DFT results

SevenNet-l3i5 (machine-learned potential) predicts that tetragonal Cs2InCl5 (No. 123) (remark: without LO-TO splitting) has a maximum zone-center phonon frequency (no LO-TO splitting) of 251 cm^-1.

PBEsol gives Ta4N5 (I4/m) a DOS near EF (about ±0.2 eV) of 0.172 states/eV per atom.